When Li3Y2AlS6 [C2/m] is calculated with r2SCAN, the ΔE(VB1–VB2) is 0.00 eV.

When ordered In2.5Ga0.5Cl4 [F-43m] is calculated with r2SCAN+rVV10, the ΔE(VB1–VB2) is 0.00 eV.

We ran r2SCAN on K2NaTcO4 [I-4] and found that its ΔE(VB1–VB2) is 2.67 eV.

We ran r2SCAN on Sr2Sn [Fm-3m] and found that its ΔE(VB1–VB2) is 0.00 eV.